With HSEsol, we obtain for Ru substituting for In (site 3 of 4) in In2AlP2Sb (space group P3m1) (1 in 12) (remark: doubtful: the step to a band edge, which was taken from another method's bands, may not hold here) a theoretical E_LUMO − E_HOMO of 0.000 eV.
Calculations on a Pt2GeSi(100) slab (space group #31) (7.3 Å film) with rev-vdW-DF2 (remark: doubtful: it includes the strain energy of another functional's geometry) yield a specific surface energy of 1.5 J m⁻².